crystal, symmetry, method, result
orthorhombic potassium triselenide, Cmc2_1, HSE, calculated band gap Eg 1.50 eV
BaCa2O3, P-3m1, DD-r2SCANH with spin-orbit coupling, "bandgap difference (lowest direct − fundamental, DD-r2SCANH) 0.21 eV"